[PBEsol] trigonal NbTi3Sb2P2 (P3m1), uniaxial [0001] strain of -1.5% (remark: without LO-TO splitting): highest phonon wavenumber at q = 0 (without LO–TO splitting) = 431 cm^-1
[LDA] orthorhombic ordered PbSe0.6Te0.4 (Immm), under 2 GPa (remark: without LO-TO splitting): highest phonon wavenumber at q = 0 (without LO–TO splitting) = 147 cm^-1
[PBEsol] tetragonal Ag2Pd3Zn (P4/mmm) (remark: without LO-TO splitting): highest phonon wavenumber at q = 0 (without LO–TO splitting) = 227 cm^-1
[PBEsol] monoclinic ordered Mg0.25Hg0.75S0.25Se0.5Te0.25 (Cm) (remark: without LO-TO splitting): highest phonon wavenumber at q = 0 (without LO–TO splitting) = 326 cm^-1